pyrite-type GeN2 (Pa-3), (110) surface, film 5.0 angstroms in thickness; PET-OMat-S (machine-learned potential); surface energy 1.93 J/m²
rhombohedral AgNiF2 (R-3m), (11-20) surface, film 8.7 angstroms in thickness; DFT (r2SCAN); surface energy 0.71 J/m²
trigonal Al2DySi2 (P-3m1); HISS (remark: not the ground state); computed band gap 0.00 eV
B2 AlPd, Nb substitutional on Al, 1-in-16 replacement; hybrid DFT (HSE06); density of states within about 0.4 eV of the Fermi level 0.350 states/eV per atom
RbLiTe (P4/nmm); DFT (PBEsol); bulk modulus 20 GPa
ZrMoO4 (I41/amd); DFT (r2SCAN); energy of formation -2.80 eV per atom
tetragonal ZnRh5Mg2B2 (P4/mbm); vdW-DF3-opt1; density of states within about 0.4 eV of the Fermi level 0.343 states/eV per atom
Mg2ZnO3 (Cmmm), (010) surface, 6.4 Å film; DFT (r2SCAN); surface energy 0.97 J/m²
cubic LuF3 (Pm-3m), neutral F self-interstitial, 32-atom host supercell, Lu-rich regime; DFT (PBEsol); defect formation energy 5.85 eV
Rh2O3(II)-type Fe2O3 (Pbcn), (100) surface, 13.8 Å film; MACE-MPA-0 (machine-learned potential); surface energy 0.84 J/m² [experiment: Fe2O3 (R-3c): mean surface energy = 1.35 J/m² (300 K)]
InAl2NP2 (I-4m2), (100) surface, 3.7 Å film; hybrid DFT (HSE06); computed smallest direct gap 1.662 eV
monoclinic ordered Rb1.5K0.5CuP (Pm), neutral P vacancy (8-fold site), 32-atom simulation cell; GW (G0W0 from r²SCAN) (remark: doubtful); computed widest gap near the Fermi level 0.740 eV; computed gap between filled and empty levels 0.740 eV
orthorhombic ordered In0.5Ga0.5BP2 (Amm2), Pb substitutional on In, 1-in-4 replacement; PET-MAD-S 1.6 (machine-learned potential); substitution energy 1.59 eV
Sr2CoPtO6 (I4/m); DFT (r2SCAN) (remark: doubtful: it relaxed to a cell whose proportions differ from the given one's by over 8%); lowest optical phonon at the zone centre (negative if imaginary) -955.6 cm⁻¹
hexagonal Zn2Cu7 (P-62m), (10-10) surface, film 18.0 angstroms in thickness; GAM (remark: doubtful: it includes the strain energy of another functional's geometry); surface energy 1.19 J/m²
monoclinic SnTeS4 (C2/m), sheet, 3L; r²SCAN+D3(BJ)-ATM+SOC; electron affinity 5.11 eV